{"compound": "CrB-type ZrNi", "system": "W_Zr, site fraction 1/12", "method": "MACE-MPA-0 (machine-learned potential)", "energy of substitution [eV]": 1.6}
{"compound": "KH2PO3Te", "space_group": "Cm, monoclinic", "system": "Si_P, site fraction 1/4", "method": "DFT-r2SCAN", "lattice constant a [Å]": 6.660, "b-axis lattice constant [Å]": 6.464, "c-axis lattice parameter [Å]": 6.519, "mean distance between the dopant and its 3 nearest neighbours [Å]": 1.644, "relative change in volume per atom [%]": 1.326}